Simulation summary

crystal; space group; functional; remark; formation enthalpy [eV atom⁻¹]; expt.
ordered Mg0.5Zn0.5Se; #166; PET-OMat-S (machine-learned potential); -; -0.80; -
BiAl3O6; R3; SevenNet-0 (machine-learned potential); -; -2.47; -
Cd5HgS3Te3; #156; PBEsol; -; -0.38; -
α-CsReO4; I41/amd; LDA; doubtful: it includes the strain energy of another functional's geometry; -2.16; CsReO4 (Pnma): formation enthalpy = -1076 kJ/mol (298 K)
Ti4PdNi3Si4; #6; r2SCAN+rVV10; doubtful: it includes the strain energy of another functional's geometry; -0.88; -
Pb2ZrTiO6 (PZT 50/50); #99; r²SCAN; doubtful: it includes the strain energy of another functional's geometry; -2.69; -
Ta2Co; #140; revPBE; doubtful: it includes the strain energy of another functional's geometry; -0.23; -
AlB7As8; #44; LDA; -; 0.53; -
TaMo2; #164; MS2; doubtful: it includes the strain energy of another functional's geometry; -0.11; -
Au2Ga; #139; r²SCAN; -; -0.07; -
Ca2TiPbO6; #225; WC; -; -2.47; -
Ga2AlP2Sb; #119; PBE; -; -0.34; -
HfNbTi2O8; Cmm2; MS2; doubtful: it includes the strain energy of another functional's geometry; -3.20; -
ordered Ta0.25Nb0.75Se2; #156; PBE; doubtful: it includes the strain energy of another functional's geometry; -0.83; -
SnSi3C; #12; PBEsol; doubtful: it includes the strain energy of another functional's geometry; 0.37; -
FeNbS2Te2; #187; LDA; doubtful; -0.39; -
Sr3Fe2Ni4P6; Immm; PBE; -; -0.80; -
GeSi11; #25; PBE; -; 0.01; -
beta-quartz silica; -; PBEsol; -; -2.87; SiO2 (alpha quartz, P3121): formation enthalpy = -910.94 kJ/mol, or -3.1471 eV/atom
ZnMnTe2; Cm; PET-OMat-S+D3(BJ) (machine-learned potential); -; -0.22; -
Cs2TlGaI3F3; R3m; PET-MAD-S 1.6 (machine-learned potential); -; -1.63; -
NiCu6Al; #166; SevenNet-l3i5 (machine-learned potential); -; -0.05; -
Sc2AgCuCl8; #81; SevenNet-l3i5 (machine-learned potential); -; -1.51; -
Pb2TiRuO6; #87; MACE-MPA-0 (machine-learned potential); -; -1.78; -
Co6PtNi; #187; PBEsol; doubtful: the cell isn't fully relaxed; -0.04; -
CoPtNi; #156; SevenNet-0 (machine-learned potential); -; 0.05; -
La4Zr3O12; #148; MACE-MPA-0 (machine-learned potential); -; -3.58; -
Rb2Co3HfF12; #166; PBE+U; -; -3.03; -
rock-salt barium sulfide; -; PBEsol; -; -2.14; formation enthalpy = -465 kJ/mol (293 K)
Cd6SSe5; #10; SevenNet-l3i5 (machine-learned potential); -; -0.48; -
Y4Ga3AlN8; #156; LDA; doubtful: it includes the strain energy of another functional's geometry; -1.29; -
TiCrCo2Sb2; R3m; vdW-DF; doubtful: it includes the strain energy of another functional's geometry; -0.10; -